We ran LDA on the trigonal TaSi2C3(11-20) surface (space group P3m1, No. 156) (thickness t = 9.5 Å) and found that its DOS within ~0.2 eV of EF is 0.195 states/eV per atom. When a (101) surface slab of Co2B (roughly 8 angstroms thick) is calculated with optB88-vdW, the DOS within ~0.2 eV of EF is 1.221 states/eV per atom, the DOS spin polarization near EF is -57.11 % and the maximum spin magnetic moment on a single atom is 1.167 Bohr magnetons. When a (100) surface slab of AlCu (around 9 angstroms thick, outermost aluminum swapped out for nickel) is calculated with r2SCAN, the DOS within ~0.2 eV of EF is 0.485 states/eV per atom. When the tetragonal Sr2AgO4(001) surface (space group I4/mmm, No. 139) (thickness t = 6.2 Å) is calculated with PBE (remark: doubtful), the DOS within ~0.2 eV of EF is 0.204 states/eV per atom. When the hexagonal Zr3Al(0001) surface (space group P63/mmc, No. 194) (thickness t = 7.5 Å) is calculated with r2SCAN, the DOS within ~0.2 eV of EF is 1.636 states/eV per atom. When the orthorhombic TiVSi4(110) surface (space group F222, No. 22) (thickness t = 6.0 Å) is calculated with AM05, the DOS within ~0.2 eV of EF is 0.820 states/eV per atom. When a sheet of FeSe (space group P4/nmm) (1 layer) is calculated with LDA (remark: doubtful), the DOS within ~0.2 eV of EF is 0.727 states/eV per atom. We ran r2SCAN on a (10-10) film of Pd (about 14 Å thick, with Rh for the outermost Pd) and found that its DOS within ~0.2 eV of EF is 2.051 states/eV per atom. When the monoclinic PdNiGeSi(010) surface (space group P21/m, No. 11) (thickness t = 5.2 Å) is calculated with AM05, the DOS within ~0.2 eV of EF is 0.651 states/eV per atom. When the hexagonal TaGeC2(10-10) surface (space group P63mc, No. 186) (thickness t = 8.4 Å) is calculated with r2SCAN+rVV10, the DOS within ~0.2 eV of EF is 0.275 states/eV per atom. We ran optB88-vdW on the orthorhombic NbPS(001) surface (space group Immm, No. 71) (thickness t = 12.0 Å) and found that its DOS within ~0.2 eV of EF is 0.312 states/eV per atom. We ran LDA on orthorhombic FeSb2 (space group Pnnm, No. 58) and found that its DOS within ~0.2 eV of EF is 0.898 states/eV per atom, its DOS spin polarization near EF is -74.31 % and its maximum spin magnetic moment on a single atom is 1.271 Bohr magnetons. When a (110) film of Cu (about 8 Å thick, with Au for the outermost Cu) is calculated with PBEsol, the DOS within ~0.2 eV of EF is 0.323 states/eV per atom. We ran r2SCAN on orthorhombic HfNiSi2 (space group Pmn21, No. 31) and found that its DOS within ~0.2 eV of EF is 0.271 states/eV per atom. When a (110) surface slab of TaNi2 (around 11 angstroms thick, outermost nickel swapped out for iron) is calculated with PBE, the DOS within ~0.2 eV of EF is 0.904 states/eV per atom, the DOS spin polarization near EF is -35.20 % and the maximum spin magnetic moment on a single atom is 2.007 Bohr magnetons. We ran r2SCAN on the orthorhombic WSiC2(010) surface (space group Pmn21, No. 31) (thickness t = 6.6 Å) and found that its DOS within ~0.2 eV of EF is 0.955 states/eV per atom. When the (0001) surface of CrSn2 (space group P6422) (7.4 Å film) is calculated with LDA, the DOS within ~0.2 eV of EF is 0.803 states/eV per atom, the DOS spin polarization near EF is 5.47 % and the maximum spin magnetic moment on a single atom is 3.132 Bohr magnetons. We ran r2SCAN on tetragonal Be3Ni (space group I4/mmm, No. 139) and found that its DOS within ~0.2 eV of EF is 0.231 states/eV per atom and its avg. Fermi velocity vF is 7.215 10⁵ m/s. We ran PBE on the hexagonal SiC(10-10) surface (space group P63/mmc, No. 194) (thickness t = 12.4 Å) and found that its DOS within ~0.2 eV of EF is 0.353 states/eV per atom. When the orthorhombic WSiGe(010) surface (space group Pmmn, No. 59) (thickness t = 12.0 Å) is calculated with r2SCAN, the DOS within ~0.2 eV of EF is 0.500 states/eV per atom. We ran RPBE on the orthorhombic ordered Hf0.5Ti0.5Si2(010) surface (space group Amm2, No. 38) (thickness t = 7.2 Å) and found that its DOS within ~0.2 eV of EF is 0.690 states/eV per atom. When the tetragonal RuCuAl4(101) surface (space group P4/mmm, No. 123) (thickness t = 13.4 Å) is calculated with PBEsol (remark: doubtful), the DOS within ~0.2 eV of EF is 0.464 states/eV per atom. We ran PBE+D3(BJ) on an atomically thin sheet of 3R-TaS2 (5L) and found that its DOS within ~0.2 eV of EF is 0.734 states/eV per atom. We ran optB88-vdW on orthorhombic Au2AgSn (space group Cmcm, No. 63) and found that its DOS within ~0.2 eV of EF is 0.296 states/eV per atom.